First-principles data

Calculations on CoV$_{3}$ (Pm$\bar{3}$n) (cell and coordinates from the r²SCAN meta-GGA) with r2SCAN + Boltzmann transport with a constant relaxation time (remark: this method missed its lab check on Hall coefficients for a constant mean free path) yield an initial slope dρ_H/dB of the ordinary Hall resistivity at 295 K (negative if electron-like) of 0.672 ×10⁻¹⁰ m³/C. With HSE06 on r2SCAN geometries, we obtain for an O atom (bonded to 1 Ga and 2 Zn; 3.66 Å from the defect) at an O vacancy (charge 0; the missing O was bonded to 1 Ga and 2 Zn; nearest metals Zn at 1.3 Å, Ga at 1.8 Å, Zn at 2.8 Å, Ga at 3.0 Å and Zn at 3.1 Å) in amorphous gallium-zinc oxide (2:1 Ga:Zn) (remark: such values missed their lab check; a learned potential made the glass; includes a lasting rearrangement of the glass) a ¹⁷O quadrupolar coupling constant C_Q of 5.89 MHz. Calculations on germanium (Fd$\bar{3}$m) (uniaxial tension along [100] superimposed on a constant hydrostatic tensile stress of 2 GPa, other stress components relaxed, stress and strain relative to the hydrostatic state) with r2SCAN yield a true stress σ at a tensile strain of 15% of 12.7 GPa, a true stress σ at a tensile strain of 17.5% of 13.9 GPa, a true stress σ at a tensile strain of 20% of 14.9 GPa, a true stress σ at a tensile strain of 22.5% of 15.7 GPa, a true stress σ at a tensile strain of 25% of 16.3 GPa and a true stress σ at a tensile strain of 27.5% of 16.4 GPa. Calculations on the reaction C2H5* → CH3* + CH2* on Pt(111) with harmonic transition-state theory on r2SCAN+rVV10//rev-vdW-DF2 (remark: the same calculation in rev-vdW-DF2 missed its lab check on barriers) yield a log10 of the rate constant of the forward reaction in s⁻¹ at 200 °C of -3.7, a log10 of the rate constant of the forward reaction in s⁻¹ at 300 °C of -0.8, a log10 of the rate constant of the forward reaction in s⁻¹ at 400 °C of 1.3 and a log10 of the reverse rate constant in s⁻¹ at 300 °C, per site at unit coverages of -0.5. With r2SCAN+rVV10, we obtain for the removal of one surface atom as CuO(g) on Cu(111) slab, initially bare, with O surface coverage of 4.6 atoms per square nanometre (surface unit cell of 0.66 nm²) (remark: not checked against measurements; an upper bound) a ΔE$_{removal}$ at the most favorable site found, with any ligands drawn from the surface of 5.91 eV. With r2SCAN, we obtain for a Ga atom (bonded to 5 O; to 4 O without the defect; 3.89 Å from the defect) at an O vacancy holding one H (charge -1; as H on metal; the missing O was bonded to 2 In and 1 Ga; nearest metals Ga at 1.8 Å, In at 2.2 Å, In at 2.2 Å, Ga at 3.4 Å and In at 3.5 Å) in non-crystalline In–Ga–Zn oxide with [In]:[Ga]:[Zn] = 2:3:1 (remark: not checked against measurements; a learned potential made the glass; it may ionize in a larger cell; metals trap two of the electrons, and in HSE06 such forms are almost never as stable as charge +1; includes a lasting rearrangement of the glass; without the cell's charged background, about 0.2 eV higher per unit of positive charge; with the core hole its sign may differ) an initial-state Ga 1s core-level binding energy shift relative to the Ga average in the defect-free film of 0.48 eV and an initial-state contribution to the Ga 1s binding energy shift, referenced to the same atom with no defect present of 0.48 eV. Calculations on the N-N pair ($\mathrm{N_{O}}$–$\mathrm{N_{O}}$) in indium gallium zinc oxide (P2/m) (Ga and Zn ordered in rows, charge +3, spin 1/2, on the O site with 2 Ga and 2 Zn at a mean 1.99 Å and the O site with 1 Ga and 3 In at a mean 2.15 Å, about Cs symmetry, nucleus: O with 1 Zn at 1.94 Å and 3 In at 2.14 to 2.30 Å, 2.76 Å from the atom with the most spin, mean of 2 alike) with DD-PBE0 on HSE06 geometries yield a ¹⁷O A$_{iso}$ of -0.38 MHz, an axial component of the ¹⁷O hyperfine tensor, (A∥ − A$_{iso}$)/2 of -3.24 MHz, an e²qQ/h for ¹⁷O of 1.53 MHz and a Voronoi atomic spin population ρ of 0.018 electrons. With r2SCAN-D4//PBE0-D3(BJ), we obtain for the gas-phase reaction Si(nPr)(OMe)3 → Si(OMe)3 + nPr a bond dissociation energy at 298 K (as an enthalpy) of 355.4 kJ mol⁻¹. With LAK on r2SCAN geometries, we obtain for an In atom (bonded to 5 O at 2.04 to 2.39 Å) in non-crystalline In$_{2}$O$_{3}$ (defect-free quenched configuration #4) (remark: such values missed their lab check, which had only other elements; a learned potential made the glass) an indium-115 quadrupolar coupling C_Q of -302 MHz. With r2SCAN+rVV10, we obtain for the etch step (*N)2(*NH)SiF + H2O(g) → (*N)(*NH)SiF(OH) + *NH (H2O breaking the Si-N back bond (to *N)) on β-Si$_{3}$N$_{4}$(0001) terminated with 6.0 NH$_{2}$/nm² and 6.0 NH/nm² (surface unit cell of 1.50 nm²) (remark: this method missed its lab check on barriers; a lower path may exist) an activation energy from the adsorbed state of 2.51 eV, a ΔE$_{TS}$ (relative to the separated reactants) of 2.07 eV and a reverse reaction barrier of 1.78 eV. With LAK + Boltzmann transport with a constant mean free path, we obtain for InTi$_{2}$C (P6$_{3}$/mmc) (cell and coordinates from the r²SCAN meta-GGA) (remark: not checked against measurements) a transverse orbital magnetoresistance ratio averaged over three axes for field times mean free path of 100 T nm of 0.91 %, a transverse orbital magnetoresistance ratio averaged over three axes for field times mean free path of 1000 T nm of 36 %, an orbital Δρ/ρ (B ∥ I, three-axis average, Bℓ = 100 T nm) of 0.19 % and an orbital Δρ/ρ (B ∥ I, three-axis average, Bℓ = 1000 T nm) of 2.4 %. Calculations on the reaction O-H* + Si2Cl6 → O-SiCl3* + SiHCl3 on a-SiO$_{2}$ (4.1 OH/nm²) (1.45 nm² surface unit cell) with r2SCAN+rVV10 (remark: one patch of a glass that a learned potential made; the slab has a lower form) yield a Bader net atomic charge of the reacting O at the saddle point of -1.57 e and a Bader net atomic charge of the reacting H at the saddle point of 0.54 e. Calculations on Gd- and Ta-codoped o-ZrO$_{2}$ (Pca2₁), Gd at 12.5% and Ta at 12.5% of the cation sublattice (no applied stress, one SQS realization with cell contents Zr$_{24}$Gd$_{4}$Ta$_{4}$O$_{64}$) with r2SCAN+rVV10 (remark: not checked against measurements) yield an ε$_{∞}$ (mean) of 5.05. Calculations on the gas-phase bond fission of MnOF yielding MnF + O with PBE0-D3(BJ)//ωB97X-D3(BJ) (remark: not checked against measurements) yield a dissociation energy at 0 K of 3.95 eV. Calculations on a free-standing (112) film of 8 cation layers cut from tetragonal (P42/nmc) HfO2 (indexed on a 3.6 × 3.6 × 5.2 Å cell, with 2 H2O taken up on each face per 36 Å² cell) with PBEsol on r2SCAN+rVV10 geometries (remark: not checked against measurements) yield a parent-crystal ΔE vs. bulk monoclinic (P21/c) of 134.8 meV per cation. Calculations on Nb- and N-doped o-ZrO$_{2}$ (Pca2₁), Nb on 6.25% of cation sites and N on 3.12% of anion sites (0 GPa, Zr$_{30}$Nb$_{2}$O$_{62}$N$_{2}$ quasirandom supercell, single configuration, single domain, 1-axis on the long axis, 3-axis on the polarization vector as defined from cubic fluorite) with r2SCAN (remark: not checked against measurements) yield an elastic stiffness coefficient c11 (Voigt notation) of 336 GPa, an elastic stiffness coefficient c22 (Voigt notation) of 384 GPa, an elastic stiffness coefficient c33 (Voigt notation) of 385 GPa, an elastic stiffness coefficient c23 (Voigt notation) of 125 GPa, an elastic stiffness coefficient c13 (Voigt notation) of 96 GPa and an elastic stiffness coefficient c12 (Voigt notation) of 123 GPa. With r2SCAN, we obtain for a Zn atom (bonded to 4 O; 2.74 Å from the defect) at an O vacancy (charge +2; the missing O was bonded to 2 In and 2 Zn; nearest metals Zn at 2.1 Å, In at 2.1 Å, In at 2.5 Å, Zn at 2.7 Å and Zn at 3.3 Å) in non-crystalline In–Ga–Zn oxide with [In]:[Ga]:[Zn] = 1:1:2 (remark: such values missed their lab check; a learned potential made the glass) a ⁶⁷Zn quadrupolar coupling constant C_Q of 24.7 MHz and an EFG tensor asymmetry of 0.18. With scalar-relativistic LDA, we obtain for a two-atom system of uncharged Sc and Br in free space (lowest state identified, atoms colliding head-on, vs. initial relative kinetic energy) (remark: not checked against measurements) a minimum interatomic separation R$_{min}$ in a collision at 1000 eV of 0.542 Å and a minimum interatomic separation R$_{min}$ in a collision at 3000 eV of 0.3759 Å. Calculations on the PS⁻ + S dissociation channel of electron attachment to an isolated PS$_{2}$ molecule with CCSD(T)//ωB97X-D3(BJ) (remark: not checked against measurements) yield a reaction threshold energy from thermochemistry at 0 K of 1.57 eV. With transition-state theory with Eckart tunneling on ωB97M-V//ωB97X-D3(BJ), we obtain for GeH$_{4}$ + N$_{2}$H$_{4}$ → GeH$_{3}$NHNH$_{2}$ + H$_{2}$ (gas-phase protonolysis) (remark: this method missed its lab check on rates) a log10 k at 100 °C (high-pressure limit, k in cm³ molecule⁻¹ s⁻¹) of -39.8, a log10 k at 200 °C (high-pressure limit, k in cm³ molecule⁻¹ s⁻¹) of -34.2, a log10 k at 300 °C (high-pressure limit, k in cm³ molecule⁻¹ s⁻¹) of -30.4 and a log10 k at 400 °C (high-pressure limit, k in cm³ molecule⁻¹ s⁻¹) of -27.6. With r2SCAN+rVV10//rev-vdW-DF2, we obtain for HCOOH* decomposition to COOH* + H* over Ru(0001) in the presence of coadsorbed ethylcyclopentadienyl (EtCp) at 1.3 nm⁻² (1.59 nm² surface supercell) (remark: the same calculation in rev-vdW-DF2 missed its lab check on clean surfaces' barriers; any barrier to entering the layer is left out; the top lies below the separated reactants or products) a transition-state energy referenced to the vapour-phase reactant of -0.94 eV. With B2GP-PLYP-D3(BJ)//ωB97X-D3(BJ), we obtain for the GaHF⁺ + F + 2e⁻ channel in electron ionization of gaseous GaHF$_{2}$ (remark: not checked against measurements) a reaction threshold energy from thermochemistry at 0 K of 13.37 eV. With r2SCAN+rVV10, we obtain for anatase TiO2 with 1 Ge for Ti in 8 formula units (stress-free, space group P-42m) (remark: not checked against measurements) a shortest unit-cell edge of 3.757 Å, a median of the lattice constants a, b and c of 3.757 Å, a maximum cell edge length, max(a, b, c) of 9.538 Å, a V/f.u. of 33.66 Å3 and a maximum displacement from an ideal lattice site of 0.08 Å. With B2GP-PLYP-D3(BJ)//ωB97X-D3(BJ), we obtain for gaseous IrI (name: iridium monoiodide) (remark: not checked against measurements; a ground state's spin is unsure; probably a little low, as the bonds to iodine come out too short) a negative-ion vertical detachment energy of 2.11 eV. Calculations on the gas-phase reaction Rh(iPr-amd)(C2H4)2 + NH3 → Rh(NH2)(C2H4)2 + HiPr-amd (iPr-amd: N,N'-diisopropylacetamidinato) with ωB97M-V//PBE0-D3(BJ) (remark: not checked against measurements) yield a ΔH_298K for the reaction of 124.1 kJ mol⁻¹, a ΔG (298 K, 1 bar) of 105 kJ mol⁻¹, a ΔG (500 K, 1 bar) of 92 kJ mol⁻¹ and a ΔG (700 K, 1 bar) of 78 kJ mol⁻¹. Calculations on gaseous Si(O)MeF (name: fluoro(methyl)oxosilicon) with ωB97M-V//ωB97X-D3(BJ) yield a r.m.s. radius of the attached electron's orbital in the geometry-optimised anion of 1.9 Å. Calculations on a two-atom system of uncharged H and Pb in free space (putative electronic ground state) with scalar-relativistic r2SCAN yield an energy of the next electron configuration found above the lowest at 0.4 Å separation of 0.94 eV, an energy of the next electron configuration found above the lowest at 0.45 Å separation of 0.91 eV, an energy of the next electron configuration found above the lowest at 0.5 Å separation of 0.89 eV, an energy of the next electron configuration found above the lowest at 0.6 Å separation of 0.82 eV, an energy of the next electron configuration found above the lowest at 0.7 Å separation of 0.62 eV and an energy of the next electron configuration found above the lowest at 0.8 Å separation of 0.30 eV. With harmonic transition-state theory on r2SCAN+rVV10//rev-vdW-DF2, we obtain for the reaction AlH3(N(CH3)3)* → AlH3* + N(CH3)3* on Al-terminated θ-CuAl2(001) precovered with 15.7 Al per nm² (1.46 nm² surface supercell) (remark: the same calculation in rev-vdW-DF2 missed its lab check on clean surfaces' barriers; the barrier may be too high, as the path starts above the reactants' lowest state; only an estimate, as no saddle converged; may be too fast, as any rise to the separated fragments isn't counted) a log10 of the rate constant of the forward reaction in s⁻¹ at 200 °C of 4.5, a log10 of the rate constant of the forward reaction in s⁻¹ at 300 °C of 6.0, a log10 of the rate constant of the forward reaction in s⁻¹ at 400 °C of 7.1 and a log10 of the reactive sticking coefficient at 300 °C of -0.1. With HSE06, we obtain for interstitial Ti ($\mathrm{Ti_{i}}$) in Y$_{3}$Al$_{5}$O$_{12}$ garnet (each chemical potential set to the energy per atom of the pure element) (remark: a lower state may be missing; a hybrid suits this metal reservoir poorly; not checked against measurements) a formation energy (charge -2, Fermi level at VBM) of 19.20 eV. Calculations on Ge on Ti's site at the I2 stacking fault on (0001) in Ti (P63/mmc) with r2SCAN (remark: this method missed its lab check; this method probably overstates the magnetism) yield a change in fault energy per 1% of sites, estimated for a dilute random solid solution of -25.4 mJ/m². Calculations on the aqueous cleavage of the Si-O bond of Si(OH)3-OCH3 (a cluster model of deposited SiO2) by OH⁻ (extra explicit waters: 3, etchant: 1 M, mechanism: associative) with LC-ωPBE-D3(BJ)/SMD//B3LYP-D4 (remark: this method missed its lab check) yield a free energy of activation ΔG$_{act}$ (25 °C, max. rise from reactants or any prior minimum) of 49.2 kJ mol⁻¹ and a per-bond log10 TST rate (rate in s⁻¹) for 1 M etchant at T = 25 °C of 4.2. Calculations on an In atom (neighbours O at 2.08, 2.15, 2.21, 2.21, 2.23 and 2.37 Å; nearest metal In at 3.04 Å; 2.6 Å from the defect) at interstitial H (charge +1; as a hydroxyl; nearest metals Ga at 2.5 Å, In at 2.6 Å, In at 2.6 Å, Zn at 2.8 Å and In at 2.9 Å) in non-crystalline In–Ga–Zn oxide with [In]:[Ga]:[Zn] = 2:1:1 with LAK ΔSCF on r2SCAN geometries (remark: not checked against measurements; a learned potential made the glass; without the cell's charged background, about 0.2 eV higher per unit of positive charge) yield a ΔE$_{B}$(In 3d) with respect to the pristine-film In average of -0.15 eV.